Simulation summary

rhombohedral LaAlO3 (R-3c, no. 167), Ru incorporated on the La sublattice (Ru_La) | hybrid DFT (HSE06) | shortest Ru–O bond length, q = -1 1.99 angstrom | off-center distance of the Ru dopant, charge state -1 0.98 angstrom | shortest Ru–O bond length, q = -2 2.55 angstrom | off-center distance of the Ru dopant, charge state -2 0.03 angstrom | shortest Ru–O bond length, q = -3 2.10 angstrom | off-center distance of the Ru dopant, charge state -3 1.64 angstrom
Dy2O3 (Ia-3, no. 206), Ru on the Dy site, Wyckoff 8a site, 6-fold coordinated by O, mean neighbour distance 2.28 Å | hybrid DFT (HSE06) | shortest Ru–O bond length, q = +2 1.97 angstrom | off-center distance of the Ru dopant, charge state +2 0.00 angstrom | shortest Ru–O bond length, q = +1 2.04 angstrom | off-center distance of the Ru dopant, charge state +1 0.00 angstrom | shortest Ru–O bond length, q = 0 2.10 angstrom | off-center distance of the Ru dopant, charge state 0 0.00 angstrom
PbZrO3 (Pbam), Ru on Zr's site | hybrid DFT (HSE06) | shortest Ru–O bond length, q = 0 1.92 angstrom | off-center distance of the Ru dopant, charge state 0 0.09 angstrom | shortest Ru–O bond length, q = -1 2.05 angstrom | off-center distance of the Ru dopant, charge state -1 0.09 angstrom | shortest Ru–O bond length, q = -2 2.12 angstrom | off-center distance of the Ru dopant, charge state -2 0.09 angstrom
orthorhombic SrBi2Ta2O9 (Cmc21, no. 36), Ru incorporated on the Bi sublattice (Ru_Bi) | DFT (r2SCAN) | shortest Ru–O bond length, q = +1 1.90 angstrom | off-center distance of the Ru dopant, charge state +1 0.47 angstrom | shortest Ru–O bond length, q = 0 1.98 angstrom | off-center distance of the Ru dopant, charge state 0 0.41 angstrom | shortest Ru–O bond length, q = -1 2.00 angstrom | off-center distance of the Ru dopant, charge state -1 0.47 angstrom